First-principles data

According to r2SCAN + SOC, Lu3BC3 [Cmcm] (remark: The undoped crystal's own electrons and holes change the coefficient by 10 μV/K or more up to 10²¹ per cm³ at 300 K, up to 10²¹ at 600 K and up to 10²¹ at 900 K, and the second set's often at heavier doping and lower temperature too. Those values, of which some even have their sign reversed, hang on the overlap, and on giving electrons and holes the same relaxation time. r2SCAN can close a real gap) has a undoped Seebeck coefficient (900 K) of -6 μV/K. At the DFT-r2SCAN level, Nb4AuSnC2 [P-6m2] shows a field gradient Vzz (Au) of -35.4 ×10²¹ V/m², a field gradient's asymmetry (Au) of 0.00, a quadrupole coupling size (Au) of 468 MHz and a highest NQR line (Au) of 234 MHz.